Simulation summary

| Compound | Space group | Case | Theory | Remark | Result |
|---|---|---|---|---|---|
| MgCd3Te3Se | R3m | - | r2SCAN meta-GGA | - | hole mass (harmonic mean over directions) 0.285 m_e; shear modulus (Hill average) 14.30 GPa; Young's modulus (Hill average) 38.55 GPa; energy of mixing from MgCd3Te4 and MgCd3Se4 in the P-43m structure 10.97 meV/atom; Poisson's ratio (Hill average) 0.348; longitudinal speed of sound in a polycrystal 3.445 km/s |
| Hf$_3$C | P6$_3$22 | - | DFT (PBEsol) | - | elastic constant C33 258.5 GPa; elastic constant C44 59.72 GPa; Poisson's ratio (Hill average) 0.303; longitudinal speed of sound in a polycrystal 4.321 km/s; transverse speed of sound in a polycrystal 2.295 km/s; elastic Debye temperature 293.2 K |
| CdAt$_2$ | R$\bar{3}$m | atomically thin sheet, 2L | r2SCAN+D3(BJ) | - | cleavage energy 0.22 J/m² |
| Cu$_2$ZnAl$_2$ | P2/c | substitutional Mg on the Zn site (Mg$_{\mathrm{Zn}}$), 1 out of 6 | PET-OMat-S (machine-learned potential) | - | substitution energy 0.04 eV |
| Hf$_5$CuSb$_3$ | P6$_3$/mcm | - | DFT (PBEsol) | - | density of states within about 0.4 eV of the Fermi level 0.547 states/eV per atom |
| TaW$_2$ | I4/mmm | - | HSE06 hybrid DFT | - | density of states within about 0.4 eV of the Fermi level 0.388 states/eV per atom |
| Ca$_2$Ir$_2$In | P4/mbm | (100) surface, 6.9-Å-thick slab | HSE12s | - | work function 2.82 eV |
| YGaAl$_2$ | P4/mmm | - | DFT (PBEsol) | - | density of states within about 0.4 eV of the Fermi level 0.334 states/eV per atom |
| MgCdZn$_4$O$_6$ | P3 | - | r2SCAN meta-GGA | - | computed widest gap near the Fermi level 1.377 eV; computed gap between filled and empty levels 1.377 eV |
| monoclinic Ta3ReS6Se2 | Cm | P on the Se site, 1 in 4 | vdW-DF-cx | - | density of states within about 0.4 eV of the Fermi level 0.351 states/eV per atom |
| Rh$_2$CoCu$_2$Al$_5$ | Amm2 | - | HSE06 hybrid DFT | doubtful: it includes the strain energy of another functional's geometry | formation energy -0.74 eV per atom |
| Pd$_9$NiIn$_2$ | P4/mmm | substitutional Fe on the Pd site (Fe$_{\mathrm{Pd}}$) (site 3 of 4), 1 out of 18 | TM | doubtful: it includes the strain energy of another functional's geometry | substitution energy 0.70 eV |
| SrIrZn$_2$ | R$\bar{3}$m | (11$\bar{2}$0) surface, 10.7-Å-thick slab | DFT (PBEsol) | - | surface energy 1.21 J/m² |
| SrB$_2$MnO$_6$ | R$\bar{3}$ | substitutional S on the O site (S$_{\mathrm{O}}$), 1 out of 24 | WC | doubtful: it includes the strain energy of another functional's geometry | substitution energy 3.73 eV |
| V$_2$Se$_3$ | - | neutral Se vacancy (Vac$_{\mathrm{Se}}$) (site 1 of 3) in a sheet, 30-atom supercell, V-rich conditions | DFT-LDA | doubtful: it includes the strain energy of another functional's geometry | formation energy 2.44 eV |
| ZrSnSe4 | Cmc21 | sheet, 1 layer | DFT-LDA | - | ionization energy 5.17 eV |
| In$_3$Ga$_3$Al$_2$P$_2$As$_6$ | C2 | - | r2SCAN meta-GGA | - | formation energy -0.47 eV per atom |
| 2H-WTe2 | P63/mmc | Ir substituting for W, 1 in 8 | r2SCAN+rVV10 | - | lattice constant a 3.545 Å; lattice constant c 14.23 Å; mean distance from the doped site to its 6 nearest neighbours 2.739 Å; change in volume per atom 0.563 % |
| CaAu$_2$In | P6$_3$/mmc | substitutional Ga on the In site (Ga$_{\mathrm{In}}$), 1 out of 8 | BEEF-vdW | - | substitution energy 0.08 eV |
| TiBi$_2$ | Fddd | (100) surface, 7.2-Å-thick slab | DFT (PBEsol) | - | computed band gap 0.00 eV |
| FeIr2Pd | R3m | (11-20) surface, 4.0 Å film | HSE06 hybrid DFT | - | magnetic moment 1.00 μB per atom |
| Cd$_2$Zn$_3$STe$_4$ | R3m | (11$\bar{2}$0) surface, 4.3-Å-thick slab | DFT (PBEsol) | - | ionization energy 5.55 eV |
| IrPdZnSn | I-4m2 | - | rev-vdW-DF2 | - | density of states within about 0.4 eV of the Fermi level 0.375 states/eV per atom |
| SrRh$_2$SiAs | I4mm | (100) surface, 4.1-Å-thick slab | HSE06 hybrid DFT | doubtful | density of states within about 0.2 eV of the Fermi level 0.385 states/eV per atom |
| CaY$_2$Te$_3$ | Immm | - | r2SCAN meta-GGA | - | lattice constant a 4.387 Å; lattice constant b 6.216 Å; lattice constant c 13.23 Å; density 5.530 g/cm³; mean distance to the nearest neighbour 3.097 Å; shortest distance between two atoms 3.085 Å |
| Cu$_2$InSe$_2$S | Cc | neutral Se vacancy (V$_{\mathrm{Se}}$) (next to 3 Cu and 1 In), 36-atom simulation cell | DFT (PBEsol) | - | density of states within about 0.4 eV of the Fermi level 0.400 states/eV per atom |
| MgSc2TaN4 | P2/m | neutral N vacancy (next to 2 Mg, 3 Sc and 1 Ta), 32-atom cell | r2SCAN-L | - | density of states within about 0.4 eV of the Fermi level 0.195 states/eV per atom |
| HfTe$_4$ | P4/mcc | (110) surface, 13.8-Å-thick slab | r2SCAN+rVV10 | - | work function 4.57 eV |
| WMoSTe$_3$ | Cm | substitutional Sb on the Te site (Sb$_{\mathrm{Te}}$) (site 1 of 3), 1 out of 12 | GAM | doubtful | net spin moment of the cell 0.471 μB; largest spin moment on one atom 0.078 μB |
| Hf$_2$ZrC$_2$N | P3m1 | substitutional Nb on the Hf site (Nb$_{\mathrm{Hf}}$) (next to 3 C and 3 N), 1 out of 8 | DFT (PBEsol) | - | substitution energy 1.16 eV |
| TaCoSi | Pnma | substitutional Hf on the Ta site (Hf$_{\mathrm{Ta}}$), 1 out of 8 | r2SCAN+SOC | doubtful: it includes the strain energy of another functional's geometry | substitution energy -0.33 eV |
| TiIn$_3$ | I4/mmm | - | DFT (PBEsol) | - | density of states within about 0.2 eV of the Fermi level 0.516 states/eV per atom; mean Fermi velocity 4.392 10⁵ m/s; shear modulus (Hill average) 47.38 GPa; Young's modulus (Hill average) 119.7 GPa; elastic constant C11 136.3 GPa; elastic constant C12 77.87 GPa |